DFT results

O vacancy close to the Ge(001)/Al2O3 interface, 3.4 Å into the amorphous Al2O3 from interface 2, the lower (001) face of Ge against Al2O3, at a site bonded to 3 Al
functional: TASK
remark: one site in one model; one charge is only metastable; a nearby site is lower; a lower state of another sort isn't counted; includes a wider rearrangement of the stack; not converged with the cell's size; the same calculation in HSE06 missed its lab check
thermodynamic charge-state transition energy (+1/0) from the top of the germanium valence band: 0.98 eV

near-interface Ge dangling bond with three Ge back-bonds at GeO2/Ge(001) in model 2, 2.3 Å into the Ge from interface 1
functional: HISS
remark: one site in one model; the same calculation in HSE06 failed its lab check on Si and SiC
thermodynamic charge-state transition energy (0/-1) from the top of the germanium valence band: 0.26 eV